First-principles data

formula & symmetry & system & method & total spin magnetic moment of the cell [μB] & maximum spin magnetic moment on a single atom [μB] \\
\hline
chalcopyrite SnZnAs$_2$ & I$\bar{4}$2d, No. 122 & $\mathrm{Mn_{Zn}}$, 1 out of 8 & PBEsol & 4.926 & 3.921 \\